DFT results

With HSE06, we obtain for C in an interstitial position in α-Al2O3 (charge +1, spin 1/2, about C1 symmetry, nucleus: Al with 6 O at 1.84 to 2.03 Å, 2.5 Å from the atom with the most spin) (remark: this charge is never the stable one; the isotropic part lacks core polarization) a principal ²⁷Al hyperfine coupling of smallest magnitude of 16.2 MHz, a principal ²⁷Al hyperfine coupling of second-largest magnitude of 17.1 MHz and a largest-magnitude principal value of the ²⁷Al hyperfine tensor of 21.0 MHz.

Calculations on a B-for-Al substitution in wurtzite AlN [No. 186] (charge +1, spin 1/2, about Cs symmetry, nucleus: Al with 4 N at 1.88 to 1.90 Å, 4.62 Å from the atom with the most spin, mean of 2 alike) with HSE06 (remark: the isotropic part lacks core polarization) yield a principal ²⁷Al hyperfine coupling of smallest magnitude of 2.38 MHz, a principal ²⁷Al hyperfine coupling of second-largest magnitude of 2.40 MHz and a largest-magnitude principal value of the ²⁷Al hyperfine tensor of 5.69 MHz.